Simulation summary

formula & symmetry & system & functional & remark & result \\
\hline
Si–N scission reaction between F⁻ and a water-solvated silicon nitride cluster (Si(NH2)(OH)2-NHSiH3) & - & microsolvated by 3 extra waters, 1 mol/L etchant, associative route & ωB97M-V/C-PCM//B3LYP-D4 & this method missed its lab check; ωB97M-V's Si-N barriers are far below those from measured etch rates & Δ‡G at 25 °C (greatest increase from the reactants or any preceding local minimum) 66.7 kJ mol⁻¹; decadic logarithm of the Eyring–Polanyi rate per bond in s⁻¹ at 25 °C with etchant at 1 mol dm⁻³ 1.1 \\
Sc adatom on a free-standing 1H-WS2 monolayer with two neighbouring V_S2 column vacancies, top and bottom S missing in each & - & adsorption site, 77-atom periodic sheet & r2SCAN+rVV10 & - & E_HOMO − E_vac (atom side) -4.82 eV; LUMO level, with the atom-side vacuum level as zero -4.42 eV \\
gaseous GeOI2 & - & name: diiodooxogermanium & binary-encounter-Bethe (BEB) theory on Hartree-Fock orbitals with an ωB97M-V threshold & not checked against measurements & electron-impact ionization rate constant (Maxwellian EEDF, Te = 2 eV) 4.4e-16 m³/s; electron-impact ionization rate constant (Maxwellian EEDF, Te = 3 eV) 3.6e-15 m³/s; electron-impact ionization rate constant (Maxwellian EEDF, Te = 5 eV) 2.3e-14 m³/s; electron-impact ionization rate constant (Maxwellian EEDF, Te = 10 eV) 1.1e-13 m³/s \\
gas-phase ion-pair formation e⁻ + Al(nPr)Cl → Al(nPr)⁺ + Cl⁻ + e⁻ & - & - & B2GP-PLYP-D3(BJ)//ωB97X-D3(BJ) & not checked against measurements & thermodynamic threshold energy at 0 K 7.45 eV \\
O2/fluorinated β-Ga2O3(010) (F_t 2.9 nm⁻², F_br 8.7 nm⁻²) & - & not dissociated, surface concentration 0.73E14 cm-2 & r2SCAN+rVV10 & the surface is metastable, as it has a lower form & shortest O(adsorbate)-Ga(surface) bond length 2.53 Å; largest change in oxygen-oxygen bond length on adsorption -0.001 Å \\
amorphous InGaZnO4 of low density (5.24 g/cm³) & - & H atom (neighbours Zn at 1.74 Å (which has 4 O); nearest O at 2.22 and 2.39 Å) with the most spin in its sphere at interstitial H (charge 0; as H on metal; nearest metals Zn at 1.7 Å, Zn at 2.3 Å, Zn at 2.9 Å, Ga at 3.1 Å and In at 3.4 Å) & r2SCAN & a learned potential made the glass; this form is never the stable one in HSE06 & s-channel spin population in the atom's projector augmented-wave sphere 0.271 electrons \\
gas-phase DEA channel CF3CF2CH3 + e⁻ → CH3CF2CF2⁻ (as loosely bound fragments) + F & - & parent molecule: 1,1,1,2,2-pentafluoropropane & CCSD(T)//ωB97X-D3(BJ) & not checked against measurements & thermodynamic threshold energy at 0 K 3.85 eV \\
elementary step PH* → H* + P* over the silicon-terminated (10-11) facet of hexagonal MoSi2 & - & - & harmonic transition-state theory on optB88-vdW//rev-vdW-DF2 & the same calculation in rev-vdW-DF2 missed its lab check on barriers & log10 of the site-normalized backward rate constant in s⁻¹ at unit coverages, 300 °C 6.7 \\
YAG (Y3Al5O12) & Ia-3d & Zn on Al's site, on the 24d site with 4 O neighbours at a mean 1.77 Å & r2SCAN & this charge state isn't settled & local magnetic moment on the Zn atom in charge state +2, within its PAW sphere 0.00 Bohr magnetons \\
Si3N4 on the polar faces of Al0.25Ga0.75N & - & N atom (bonded to 1 Si at 1.88 Å, 1 Al at 1.89 Å and 2 Ga at 1.98 to 2.04 Å; 5.2 Å from the defect's centre; 0.7 Å into the Al0.25Ga0.75N from the interface at the N face (000-1) of Al0.25Ga0.75N) at an N vacancy (charge -1; 1.8 Å into the amorphous Si3N4 from the interface at the N face (000-1) of Al0.25Ga0.75N) in a stack & HSE06 ΔSCF & atoms' shifts narrowly missed their lab check; one small model of the interface & N 1s core-level shift (CLS) from the mean binding energy inside the Al0.25Ga0.75N in the absence of the defect 0.51 eV \\
wurtzite GaN & - & As_Ga, charge +1, spin 1/2, about C3v symmetry, nucleus: Ga with 4 N at 1.93 to 2.01 Å, 3.86 Å from the atom with the most spin, mean of 6 alike & r2SCAN on HSE06 geometries & this charge is never the stable one & ⁶⁹Ga quadrupolar coupling constant CQ 17.9 MHz; Voronoi spin population of the atom 0.000 electrons \\
diamond cubic Si & Fd-3m & Ga on Si's site next to interstitial F, charge 0, C1 symmetry & HSE06 at r2SCAN's lattice & - & defect bond length d_F-Si from a single-k-point calculation in the 64-site supercell 1.653 Å \\
β-Ga2O3 (space group C2/m) doped with 1.6×10²¹ cm⁻³ Ti (4.17% substitution on the Ga sublattice) & - & r2SCAN cell dimensions of the dopant-free crystal, periodic neutral dopants on 6-coordinate sites with O ligands, local point group m, spin-orbit effects excluded & LAK on r2SCAN geometries & the same calculation in HSE06 missed its lab check; dopant states pin the Fermi level, so the carrier count is an estimate & computed dopant-induced band-gap change ΔEg between host-derived band edges 0.136 eV \\
bare Ru(0001) & - & C atom (bonded to 3 H and C) of intact adsorbed BuNH2, coverage 0.99 per nm² & RPBE ΔSCF on r2SCAN+rVV10 geometries & not checked against measurements & core-level C 1s binding-energy shift (relative to C bonded to 3 H and C in gaseous BuNH2, after adding the adsorbate-free surface's work function) -1.07 eV \\
the gas-phase reaction SnMe3Cl → SnMe3 + Cl & - & - & a collision-limit estimate on CCSD(T)//PBE0-D3(BJ) & not checked against measurements & maximum possible log10 k∞ at 200 °C, k∞ in s⁻¹ -28.5; maximum possible log10 k∞ at 300 °C, k∞ in s⁻¹ -20.6; maximum possible log10 k∞ at 400 °C, k∞ in s⁻¹ -15.1 \\
(110) MgO/BeO superlattice in the rock-salt structure & - & period of 4 + 2 cation layers, stress-free P21 structure, a ≤ b in pseudocubic notation & r2SCAN+rVV10 & not checked against measurements & average a-axis polar displacement of magnesium atoms 0.000 Å; average Mg polar off-centering along b 0.000 Å; avg. Mg polar shift ∥ c 0.164 Å; P_ion (formal charges) 47.8 μC cm⁻² \\
an intermediate of the gas-phase ligand exchange Nb(CH3O)5 + SiH2Cl2 → Nb(CH3O)4Cl + SiH2ClOCH3 & - & singlet, with both the old and the new bonds & ωB97X-D3(BJ) & - & Si-O internuclear distance for the bond formed in going from reactants to products 1.88 Å; Mayer bond order of the Si–O bond formed in the reaction 0.57 \\
gaseous MoMeF2⁻ & - & quintet, anion of: difluoro(methyl)molybdenum & r2SCAN-D4//ωB97X-D3(BJ) & - & triplet–quintet electronic energy gap, E(triplet) − E(quintet) 0.32 eV \\
rutile TiO2 with 1 Y for Ti and 1 V for Ti in 8 formula units & - & lowest arrangement found, stress-free, space group Cm, the ideal rutile cell's axes a ≤ b & LDA & not checked against measurements; functionals give different forms of the rutile cell & a-axis lattice constant 4.644 Å; lattice constant b 4.644 Å; unit-cell edge length c 2.992 Å; cell volume per formula unit 32.21 Å³; largest deviation of α, β or γ from 90° 3.3 ° \\
the reaction RhCl(CO)2* + AlI2* → Rh(CO)2* + AlClI2* on Al/Rh-terminated RhAl(110) & - & - & rev-vdW-DF2 & close to its periodic image, so may depend on the cell's size & transition-state Rh–Cl bond length for the bond being broken 2.73 Å; transition-state Cl–Al distance for the bond being formed 3.62 Å; rigid-slab imaginary frequency at the first-order saddle point, given as a positive number 77 cm⁻¹; net atomic Bader charges summed over the adsorbate in the transition state -0.61 e; zero-point vibrational energy correction to the forward reaction barrier -0.01 eV \\
an isolated pair of neutral Ge and In atoms & - & lowest electronic state found, spin-unrestricted & scalar-relativistic r2SCAN & - & net unpaired electron count at an internuclear distance of 0.3 Å 1; net unpaired electron count at an internuclear distance of 0.4 Å 1; net unpaired electron count at an internuclear distance of 0.5 Å 1; net unpaired electron count at an internuclear distance of 0.6 Å 1; net unpaired electron count at an internuclear distance of 0.7 Å 1; net unpaired electron count at an internuclear distance of 0.8 Å 1 \\
β-Si3N4(10-10) with 4.5 NH2 and 4.5 NH per nm² & - & surface Si atom (bonded to 4 N; 3.2 Å below the surface's top heavy atom; one of 6 alike) & HSE06 ΔSCF on r2SCAN+rVV10 geometries & its lab check passed, but had no case like this & EB(Si 2p3/2) (E_vac = 0, calibrated to one experimental line) 105.57 eV \\
gas-phase reaction PtI2 → PtI + I & - & - & ωB97M(2)//PBE0-D3(BJ) & not checked against measurements; spin-orbit coupling is treated only roughly; the program warned about an electronic state & bond dissociation enthalpy at 298 K 237.0 kJ mol⁻¹ \\
a-HfO2 with a surface OH coverage of 6.7 per nm² & - & reaction O-H* + Hf(NMe2)4 → O-Hf(NMe2)3* + HNMe2 (Hf(NMe2)4 = tetrakis(dimethylamido)hafnium) at a full inhibitor layer of methanesulfonic acid (bound by MeSO3H + OH* → CH3SO3* + H2O; 4.2 per nm²), 1.19 nm² periodic slab model & ωB97M-V//r2SCAN+rVV10 & not checked against measurements; a surface atom is drawn up, over an unknown barrier; one patch of a glass that a learned potential made; other bonds change too & reaction energy from the separated reactants to the adsorbed products -1.32 eV; reaction energy to the fully separated products, referenced to the separated reactants -0.43 eV \\